Calculations on Pb$_3$Sn$_2$S$_2$Se$_3$(11-20) surface (space group R3m) (4.2 Å thick) with DFT-LDA (remark: doubtful: it includes the strain energy of another functional's geometry) yield a surface energy of 0.32 J/m².
Calculations on Ag$_4$Al$_7$(001) surface (space group C2/m) (19.7 Å thick) with r²SCAN yield a surface energy of 1.04 J/m².
With SevenNet-l3i5 (machine-learned potential), we obtain for Y$_2$RuCo(110) surface (space group Fm-3m) (9.4 Å thick) a surface energy of 0.94 J/m².
Calculations on the (101) surface of Nb4NiP (space group P4/mcc) (5.8 Å film) with HISS (remark: doubtful: it includes the strain energy of another functional's geometry) yield a surface energy of 2.58 J/m².
With HSE, we obtain for LaYAgAl(110) surface (space group F-43m) (10.4 Å thick) (remark: doubtful: it includes the strain energy of another functional's geometry) a surface energy of 0.96 J/m².
Calculations on MoCo$_3$Al$_2$(101) surface (space group P4/mmm) (13.1 Å thick) with GGA-PBEsol yield a surface energy of 3.06 J/m².
Calculations on SnAu(110) surface (space group Pm-3m) (7.4 Å thick) with PBEsol+D3(BJ) (remark: doubtful: it includes the strain energy of another functional's geometry) yield a surface energy of 1.17 J/m².
Calculations on the (110) surface of FePd8 (space group I4/mmm) (11.6 Å film) with MEAM (force field) yield a surface energy of 1.76 J/m².
Calculations on the (100) surface of Na3GaI4 (space group I4/mmm) (16.0 Å film) with BEEF-vdW (remark: doubtful: it includes the strain energy of another functional's geometry) yield a surface energy of 0.14 J/m².
Calculations on Sc$_3$Pt$_2$Ag$_3$(10-10) surface (space group P-62m) (12.5 Å thick) with HSEsol (remark: doubtful: it includes the strain energy of another functional's geometry) yield a surface energy of 1.89 J/m².
With PET-MAD-S 1.6 (machine-learned potential), we obtain for ordered Cd$_{0.4}$Zn$_{0.6}$Se(11-20) surface (space group R3m) (8.2 Å thick) a surface energy of 0.36 J/m².
Calculations on V$_7$Co$_6$(10-11) surface (space group R-3m) (4.0 Å thick) with vdW-DF2 (remark: doubtful: it includes the strain energy of another functional's geometry) yield a surface energy of 2.48 J/m².
Calculations on KAuSe(010) surface (space group Cmcm) (12.2 Å thick) with GGA-PBEsol yield a surface energy of 0.20 J/m².
With DFT-LDA, we obtain for alpha-PbO2-type MgF$_2$(010) surface (11.1 Å thick) (remark: doubtful: it includes the strain energy of another functional's geometry) a surface energy of 0.96 J/m².
With HSE, we obtain for WRh$_3$(10-11) surface (space group P6$_3$/mmc) (6.4 Å thick) (remark: doubtful: it includes the strain energy of another functional's geometry) a surface energy of 3.11 J/m².
With r²SCAN, we obtain for Ca$_3$SnSe$_4$(110) surface (space group P4/mmm) (14.7 Å thick) a surface energy of 0.39 J/m².
With BEEF-vdW, we obtain for FeCoPt$_2$(100) surface (space group I4/mmm) (5.7 Å thick) (remark: doubtful: it includes the strain energy of another functional's geometry) a surface energy of 2.14 J/m².
With rSCAN, we obtain for BeP$_2$(001) surface (space group P2$_1$/c) (6.9 Å thick) (remark: doubtful: it includes the strain energy of another functional's geometry) a surface energy of 1.15 J/m².
With MACE-MPA-0 (machine-learned potential), we obtain for FeIr$_5$In$_4$(110) surface (space group P4/mmm) (8.5 Å thick) a surface energy of 1.34 J/m².
With HSE, we obtain for Ca$_3$Ga$_2$Ge$_2$(010) surface (space group Immm) (4.4 Å thick) (remark: doubtful: it includes the strain energy of another functional's geometry) a surface energy of 0.92 J/m².
Calculations on MgCrF$_6$(11-20) surface (space group P312) (7.2 Å thick) with PET-OMat-S (machine-learned potential) yield a surface energy of 0.82 J/m².
With HSE, we obtain for Cs$_2$CuAuCl$_6$(100) surface (space group I4/mmm) (3.6 Å thick) a surface energy of 0.10 J/m².
Calculations on the (110) surface of Ti2VSn (space group P4/mmm) (9.3 Å film) with GGA-PBEsol yield a surface energy of 1.77 J/m².
With HSE, we obtain for ordered Ga$_{0.5}$Al$_{0.5}$P(001) surface (space group P2/m) (6.5 Å thick) a surface energy of 0.65 J/m².
Calculations on Pd$_7$SnP$_2$(110) surface (space group Fmmm) (5.9 Å thick) with HISS (remark: doubtful: it includes the strain energy of another functional's geometry) yield a surface energy of 1.09 J/m².
Calculations on RuRh$_2$Pt$_6$(010) surface (space group C2/m) (5.8 Å thick) with r²SCAN+SOC (remark: doubtful: it includes the strain energy of another functional's geometry) yield a surface energy of 2.31 J/m².
With WC, we obtain for InGaNAs(11-20) surface (space group P3m1) (5.6 Å thick) (remark: doubtful: it includes the strain energy of another functional's geometry) a surface energy of 0.77 J/m².
With WC, we obtain for the (100) surface of CoPt2Cu4 (space group Immm) (5.3 Å film) (remark: doubtful: it includes the strain energy of another functional's geometry) a surface energy of 2.31 J/m².
With PET-OMat-S (machine-learned potential), we obtain for the (100) surface of Ta5Mo4 (space group I4/mmm) (9.6 Å film) a surface energy of 3.25 J/m².
Calculations on the (010) surface of Pt5PdGe2Si (space group Amm2) (11.4 Å film) with HSE (remark: doubtful: it includes the strain energy of another functional's geometry) yield a surface energy of 1.47 J/m².
With HISS, we obtain for Ag$_2$ZnF$_5$(001) surface (space group Cmcm) (10.6 Å thick) (remark: doubtful: it includes the strain energy of another functional's geometry) a surface energy of 0.07 J/m².
With r²SCAN, we obtain for AgCu$_3$(100) surface (space group P4/nmm) (8.2 Å thick) a surface energy of 1.48 J/m².